Simulation summary

1. titanium nitride (Fm3̄m), cleavage along a (100) plane doped with Zr at Ti sites, Zr at 2.79 atoms per nm² = 1 per 4 primitive cells of the plane, no net charge, fracture between atomic planes spaced 2.12 Å, Ti+N-terminated on both sides: DFT (r2SCAN) (remark: not checked against measurements) change in unrelaxed cleavage energy per Zr atom with respect to the pristine crystal -0.53 eV, σ_max of the rigid traction–separation curve 29.7 GPa, relative change in maximum cleavage stress compared with the pristine crystal -7.4 %
2. 4H-silicon carbide (P6₃mc), F(C)–Al(Si) center, 4H host, Si-sublattice h site and C-sublattice k site, +1 charge state, spin-1/2, near-Cs symmetry: DD-PBE0 on HSE06 geometries (remark: this charge is never the stable one) total aluminum spin population 0.02 electrons, total carbon spin population 0.21 electrons, total fluorine spin population 0.12 electrons, total silicon spin population 0.65 electrons
3. a single Nb adatom on monolayer WSe2: rev-vdW-DF2 (remark: the same calculation in r2SCAN+rVV10 missed its lab check on metal adatoms; a closer site of lower spin may have been missed; the adatom is metastable, as it's lower once it enters or rearranges the surface) adsorption energy referenced to the isolated gas-phase atom (negative if bound) -1.993 eV
4. single Pb atom on freestanding 1H-WSe₂ monolayer with two adjacent Se column vacancies (four Se atoms missing), adatom binding site, substrate supercell of 77 atoms: HSE06+rVV10 on r²SCAN+rVV10 geometries HOMO level, with the atom-side vacuum level as zero -5.37 eV, bottom empty electronic level, measured from the vacuum level on the side where the atom sits -4.20 eV
5. β-Si3N4(0001) with 6.0 NH2 and 6.0 NH per nm², band of the rock of CH3 bonded to N (mixed with the antisymmetric deformation of CH3 bonded to N; the highest in wavenumber of 3 such; 2 modes per cell) at the reacting site before the step N-Hf(NH2)(NMe2)2* + NH3 → N-Hf(NH2)2(NMe2)* + HNMe2 (earlier: Hf(NMe2)4 binds at N-H and loses NMe2 as HNMe2, then NH3 replaces the grafted group's NMe2 with NH2, releasing HNMe2), 1.5 nm² cell: DFT-PBEsol (remark: not checked against measurements) IIR per cell (E ⊥ surface) 19 km/mol
6. ScAl (Pm-3m), free-standing 0.6 nm diameter [100] nanowire, 5 atoms per repeat, as Al3Sc2: RPBE on rescaled r²SCAN geometries (remark: functionals differ widely on its moments) N(EF) 1.15 states/(eV atom)
7. an N dangling bond (backed by two Si and one Ga) with added H near the interface of Si3N4 on the polar faces of Al0.25Ga0.75N, 1.1 Å into the amorphous Si3N4 from interface 1, the metal face, (0001), of Al0.25Ga0.75N against Si3N4: hybrid DFT (HSE06) (remark: one site in one model; a metastable level; the glass itself may hold the carrier; a lower structure may be missing; the carrier is trapped on other atoms nearby; this method missed its lab check) ε(+1/0) − E_VBM, Al₀.₂₅Ga₀.₇₅N 0.77 eV
8. Ir(100) with adsorbed cyclo-CCCHCH(O)CH: RPBE//rev-vdW-DF2 (remark: the same calculation in rev-vdW-DF2 missed its lab check) formation energy w.r.t. H₂O(g) + CH₄(g) + H₂(g) 7.65 eV
9. clean AlN(112̄0) surface, neutral Zn atom on Al's site, 1.07 nm² supercell: r²SCAN+rVV10 (remark: its k-points omit Γ, so the gap may be too wide) E_HOMO − E_vac of the slab with Zn in the top atomic layer -5.77 eV, lowest unoccupied level of the slab with zinc in the top atomic layer, relative to vacuum -5.12 eV, slab HOMO level with Zn in the first subsurface atomic layer, relative to vacuum -5.86 eV, bottom of the unoccupied states of the slab with Zn in the second atomic layer, relative to the vacuum level -5.35 eV
10. Ga₇AlAs₈ (F4̄3m), W(Al) defect, ordered alloy, chemical potentials referenced to the elemental phases: hybrid DFT (HSE06) (remark: a hybrid suits this metal reservoir poorly; not checked against measurements) formation energy with the Fermi level at midgap 3.89 eV, thermodynamically stable charge state at EF = E_VBM + Eg/2 1 e, E_form at the VBM (q = +1) 3.15 eV, E_form at the VBM (q = 0) 4.10 eV, E_form at the VBM (q = -1) 5.50 eV
11. silicon-rich hydrogenated amorphous silicon nitride (SiN:H) with 13% H (modelled as Si52N56H16), reaction Si-H + H2 → Si-H + H2 of one molecule with one Si-H bond, at one 1.5 Å bond picked for a low transition state, with the attacked Si bonded to 1 H, 1 N and 2 Si, and the leaving H to 1 Si, at the transition state: r²SCAN+rVV10 (remark: the glass is a bond-switching model; a higher saddle may lie on the way) q_Bader(attacked Si) 0.81 e, net Bader charge on the departing H -0.24 e, QTAIM charge of the molecule's attacking H atom -0.61 e, q_Bader(transferred H) 0.14 e
12. wet-etch step in which aqueous OH⁻ breaks the Si-Ge bond of the SiGe cluster model SiH(GeH₃)F-GeH₃, explicit solvation by 3 further H2O, 1 mol dm⁻³ etchant, by an associative mechanism: ωB97M-V/C-PCM//B3LYP-D4 (remark: this method missed its lab check; ωB97M-V's barriers for Ge and SiGe are far above those from measured etch rates) Δ‡G at 25 °C (greatest increase from the reactants or any preceding local minimum) 29.3 kJ/mol, log10 of the pseudo-first-order Eyring rate constant per bond in s⁻¹ at 25 °C and 1 mol/L etchant 7.7
13. α-cristobalite SiO2(101) with 4.9 single silanols per nm², band of the Si-O stretch of OH bonded to Si (mixed with the bend of OH bonded to Si; motion of the slab's own bonds; 7 modes per cell) at the reacting site before the step O-H* + Si(nPr)(OMe)3 → O-Si(OMe)3* + C3H8, 1.6 nm² cell: rev-vdW-DF2 avg. bond length (stretching bonds) 1.645 Å
14. CoSi2 (Fm-3m), free-standing 1.94 nm diameter [110] nanowire, 89 atoms per repeat, as Co30Si59: PBEsol on rescaled r²SCAN geometries maximum atomic magnetic moment 0.00 μB
15. hexagonal germania, P(Ge)–Hf(Ge) center, charge 0, spin 1/2, about C1 symmetry, nucleus: O with 2 Ge at 1.73 to 1.79 Å, 1.79 Å from the atom with the most spin, the higher in isotropic coupling's size of 2 such: r²SCAN on HSE06 geometries (remark: this charge is never the stable one) quadrupolar coupling constant χ of oxygen-17 -7.68 MHz, Voronoi atomic spin population ρ 0.079 electrons
16. isolated B adatom on the bare MgO(100) surface: r²SCAN+rVV10 (remark: this method missed its lab check on barriers) adatom migration barrier for hopping in the most favorable direction 1.306 eV
17. CH₃CC on Ru/Si-terminated CsCl-type RuSi(110) precovered with 14.4 Si atoms per square nanometre, surface cell area 0.97 nm²: RPBE//rev-vdW-DF2 (remark: the same calculation in rev-vdW-DF2 missed its lab check on clean surfaces) reaction energy of formation from gaseous CH₄ and gaseous H₂ 4.70 eV, adsorption energy penalty vs. the clean surface (positive = weaker binding) 0.16 eV
18. α-aluminum oxide (R3̄c), Mg(Al)–La(Al) center, charge state -1: DFT (r2SCAN) (remark: such values missed their lab check) ΔEB(O 1s) w.r.t. perfect bulk (initial-state approx., 1 atom, 1.3 Å from defect center) -1.29 eV, ΔEB(O 1s) w.r.t. perfect bulk (initial-state approx., 1 atom, 1.8 Å from defect center) -0.52 eV, ΔEB(O 1s) w.r.t. perfect bulk (initial-state approx., 1 atom, 2.1 Å from defect center) -0.65 eV, ΔEB(O 1s) w.r.t. perfect bulk (initial-state approx., 1 atom, 2.6 Å from defect center) -0.05 eV, initial-state ΔEB(O 1s), defective minus perfect crystal, for a single atom 2.7 Å from the defect centre (lower signed value of 2 site types there) -0.94 eV, initial-state chemical shift of the oxygen 1s binding energy, referenced to the perfect lattice, for the atom with the higher value of 2 distinct kinds lying 2.7 Å from the centre of the defect -0.75 eV
19. wurtzite gallium nitride, Nᵢ–Sc(Ga) center, charge 0, spin 1/2, about C1 symmetry, nucleus: N with 1 N at 1.34 Å, 2 Ga at 1.92 to 1.95 Å and 1 Sc at 2.16 Å, part of the defect, 1.34 Å from the atom with the most spin: hybrid DFT (HSE06) p-projected spin magnetization within the atom's PAW sphere 0.146 electrons
20. HO₂⁻-induced Si–O scission in Si(OSiH₃)(OH)F-OSiH₃ (a cluster mimicking SiO₂) in aqueous medium via a pathway that preserves the reagent's O–O bond, explicit solvation by 3 further H2O, 1 mol dm⁻³ etchant, by an associative mechanism: ωB97M-V/SMD//B3LYP-D4 (remark: this method missed its lab check) Δ‡G at 25 °C (greatest increase from the reactants or any preceding local minimum) 67.7 kJ/mol, log10 of the pseudo-first-order Eyring rate constant per bond in s⁻¹ at 25 °C and 1 mol/L etchant 0.9, dilute-limit log k at 25 °C (k = second-order Eyring rate constant per bond in M⁻¹ s⁻¹) 5.8
21. amorphous In-Zn mixed oxide with a molar In-to-Zn ratio of 1:3, Zn atom (bonded to 4 O; 2.53 Å from the defect) at interstitial H (charge -1; as H on metal; nearest metals In at 1.8 Å, Zn at 2.5 Å, Zn at 2.6 Å, Zn at 2.7 Å and Zn at 3.2 Å): DFT (r2SCAN) (remark: not checked against measurements; a learned potential made the glass; usually not the lowest form at this charge; without the cell's charged background, about 0.2 eV higher per unit of positive charge; with the core hole its sign may differ) initial-state Zn 1s binding energy relative to the average for zinc in the defect-free film -0.33 eV, ΔEB(Zn 1s, initial state) with respect to the same site in the defect-free cell -0.43 eV
22. Ti₂AlC (P6₃/mmc), V_Al–P complex: RPBE on rescaled r²SCAN geometries (remark: not checked against measurements) log10 of the vacancy concentration per host atom required to trap 50% of the P at 100 °C -43.8, log10 of the vacancy concentration per host atom required to trap 50% of the P at 400 °C -24.8, log10 of the vacancy concentration per host atom required to trap 50% of the P at 800 °C -15.9
23. amorphous Ga-Zn oxide (Ga:Zn = 2:1), Ga atom (with a share of the trapped electrons; neighbours O at 1.86, 1.86 and 1.97 Å; nearest metal Ga at 2.57 Å; 1.44 Å from the defect) at an O vacancy (charge 0; the missing O was bonded to 2 Ga and 1 Zn; nearest metals Ga at 1.4 Å, Zn at 1.7 Å, Ga at 1.8 Å, Zn at 3.3 Å and Ga at 3.5 Å): DFT (r2SCAN) (remark: not checked against measurements; a learned potential made the glass; with the core hole its sign may differ) initial-state Ga 1s binding energy relative to the average for gallium in the defect-free film 0.17 eV, ΔEB(Ga 1s, initial state) with respect to the same site in the defect-free cell 0.31 eV
24. amorphous indium gallium zinc oxide with an atomic ratio of In:Ga:Zn = 4:1:1, O atom (bonded to 3 In and 1 Zn at 2.08 to 2.30 Å), quenched, defect-free, sample ID 5: HSE06 on r²SCAN geometries (remark: such values missed their lab check; a learned potential made the glass) nuclear quadrupole coupling constant C_Q of ¹⁷O 1.71 MHz